DFT results

formula  space group  case  functional  remark  result
α-cristobalite SiO2(101) with 4.9 single silanols per nm²  -  O atom (in Cl3HOTa; bonded to H and Ta; accepting an H bond from O) of the adsorbed product of the step O-TaCl4* + H2O → O-TaCl3(OH)* + HCl (earlier: TaCl5 binds at O-H and loses Cl as HCl), coverage 0.61 per nm²  r²SCAN ΔSCF on r²SCAN+rVV10 geometries  not checked against measurements; the product may have lower forms  XPS chemical shift of O 1s vs. O bonded to 2 H in H2O(g) -1.63 eV; O 1s CLS in the initial-state approximation, relative to O bonded to 2 H in an isolated H2O molecule 1.35 eV; O 1s final-state shift (screening part only) vs. O bonded to 2 H in H2O(g) -2.98 eV
baddeleyite-type hafnia  -  arsenic replacing hafnium, charge +1, atom: O with 1 As at 1.81 Å and 2 Hf at 2.13 to 2.20 Å, 1.8 Å from the defect  HSE06 ΔSCF on r²SCAN geometries  such values missed their lab check  O 1s core-level shift relative to the same site in the perfect crystal 0.93 eV; O 1s core-level binding energy shift relative to the average over O sites in the perfect crystal 0.67 eV
reduced-density amorphous InGaZnO4 (ρ = 4.75 g cm⁻³)  -  O atom (of a hydroxyl; neighbours Ga at 1.96 Å (which has 4 O), In at 2.20 Å (6 O), In at 2.49 Å (6 O); H at 0.982 Å; 0.98 Å from the defect) at interstitial H (charge +1; as a hydroxyl; nearest metals Zn at 2.4 Å, Ga at 2.5 Å, Ga at 2.6 Å, In at 2.8 Å and In at 3.0 Å)  LAK ΔSCF on r²SCAN geometries  a learned potential made the glass; includes a lasting rearrangement of the glass; without the cell's charged background, about 0.2 eV higher per unit of positive charge  O 1s XPS binding energy shift vs. the mean over O atoms in the defect-free film 1.93 eV
α-aluminum oxide  R-3c  hydrogen interstitial next to silicon replacing aluminum, charge 0, atom: O with 1 Si at 1.75 Å and 3 Al at 1.91 to 2.05 Å, 1.8 Å from the defect  PBEsol ΔSCF on r²SCAN geometries  such values missed their lab check  O 1s core-level binding energy shift from the defect-free crystal 0.84 eV